At the DFT-r2SCAN level, Cu2Al2SeS3 [C2] shows a density of 3.87 g/cm³, an energy above competing phases of 5 meV/atom and a cohesive energy of 4.21 eV/atom. According to DFT-r2SCAN, VFe3Si2(10-14) surface [P-3m1] has a work function of 4.7 eV. According to r2SCAN+rVV10, Fe2Zn(11-20) surface [P-3m1] has a work function of 4.8 eV. At the r2SCAN+rVV10 level, CdInSbTe [Pmn2_1] shows a formation energy of -0.3 eV per atom. According to DFT-r2SCAN, the (100) surface of CaGdAl4 [F-43m] has a work function of 3.1 eV. According to DFT-r2SCAN, InGaO2(0001) surface [R-3m] has a surface energy of 0.5 J/m². At the DFT-r2SCAN level, Zr2CuSi4(1 1 1) surface [Cmcm] shows a work function of 4.2 eV. According to AMSET without the carriers' screening of phonons (r2SCAN's bands fitted to HSE06's, with spin-orbit coupling), Cu2CdGeTe2S2 [C2] has a share of polar phonons in the pure crystal's scattering of electrons at 600 K of 92 %, a ratio of the best axis's peak power factor with electrons at 600 K by AMSET to the worst axis's at that doping of 1.1, a peak power factor with electrons at 600 K by AMSET along the best axis of 12.5 μW/(cm K²), a conductivity with 10¹⁹ electrons per cm³ at 600 K by AMSET of 302 S/cm and a mobility with 10¹⁹ electrons per cm³ at 600 K by AMSET of 189 cm²/(V s). According to DFT-r2SCAN, TiTcB2 [Pnma] has a bulk modulus of 256 GPa. According to r2SCAN+rVV10, Li3Sn4Se8(11-23) surface [R-3m] has a surface energy of 0.4 J/m². According to r2SCAN+rVV10, LiMn3I8 [R-3m] (remark: without scattering by electrons or spins; metallic, and in good metals electrons carry most of the heat; the lattice part leaves out scattering by electrons, so may be too high) has a lattice thermal conductivity along a at 300 K by the Boltzmann equation in r2SCAN of 1.56 W/(m K), a lattice thermal conductivity along b at 300 K by the Boltzmann equation in r2SCAN of 1.56 W/(m K), a lattice thermal conductivity along c at 300 K by the Boltzmann equation in r2SCAN of 0.47 W/(m K), a mean lattice thermal conductivity with one isotope of each element at 300 K by the Boltzmann equation in r2SCAN of 1.20 W/(m K) and a lattice thermal conductivity in its best direction at 300 K by the Boltzmann equation in r2SCAN of 1.56 W/(m K). At the DFT-r2SCAN level, NaSc3Se4 [P63/mmc] shows a formation energy of -1.8 eV per atom. At the DFT-r2SCAN level, cadmium(II) telluride(3 3 1) surface (remark: may be polar) shows a surface energy of 0.4 J/m². At the HSE06+D3 level, SrUO2(SeO3)2 [P-1] shows a magnetic moment of 0.0 μB per atom. According to r2SCAN+rVV10, Li8Pr7Ge10 [Cmmm] (remark: 4f levels left out) has a calculated band gap of 0.0 eV. According to DFT-r2SCAN, kesterite-type CuZn2InS4 has a formation energy of -0.8 eV per atom. According to DFT-r2SCAN, Fe8Al2Si(1 1 2) surface [C2/m] has a surface energy of 2.1 J/m². According to DFT-r2SCAN, Sc3MgO [Pm-3m] has a product of λ and the phonons' mean square energy in r2SCAN, with any correction for spin-orbit coupling of 186 meV² and a logarithmic mean energy of the phonons that couple in r2SCAN, with any correction for spin-orbit coupling of 27.4 meV. According to DFT-r2SCAN, Ti4CN3 [R-3m] has a width of the hyperbolic range of photon energy of 0.00 eV, a chroma C* of 13, a lightness L* of 61, a redness a* of 13, a yellowness b* of 3 and a least plasma energy over polarisations of 5.54 eV. At the DFT-HSE06 level, LiCa2Nb3O10 [P2_1/c] shows a calculated band gap of 3.7 eV. According to phonons alone in r2SCAN, at 300 K, beta1-Cu3Al has a mean free path of electrons at 300 K in r2SCAN, with any correction for spin-orbit coupling of 16.7 nm and a phonon-limited resistivity at 300 K in r2SCAN, with any correction for spin-orbit coupling of 4.42 μΩ cm. At the DFT-r2SCAN level, NbCuGe [Pnma] shows a width of the hyperbolic range of photon energy of 0.00 eV, a chroma C* of 2, a lightness L* of 77, a redness a* of 0.00, a yellowness b* of 2 and a least plasma energy over polarisations of 1.82 eV. At the DFT-r2SCAN level, LiSbTeO6 [R3] shows a volume of 11 Å³ per atom. According to r2SCAN+rVV10, HgZrS2 [R-3m] has a volume of 25 Å³ per atom.